Calculated properties

One NO molecule in SiO<sub>2</sub> glass of ordinary density modelled by the bond-switching method (guest at the transition state in a single cell's bottleneck, centred 2.48 Å from the closest atom of the undisturbed network, shortest nonbonded contact O···O = 2.63 Å) was studied in r²SCAN+rVV10 (remark: the glass is a bond-switching model; the search can miss sites where the gas takes an electron or reacts), where its net Bader charge on the molecule equals -0.01 e, its molecular spin population as a fraction of that of the isolated molecule equals 0.97, its molecular bond distance d<sub>mol</sub> equals 1.164 Å, its largest atomic displacement u<sub>max</sub> (glass atoms only) equals 0.16 Å and its energy cost of deforming the glass equals 0.08 eV.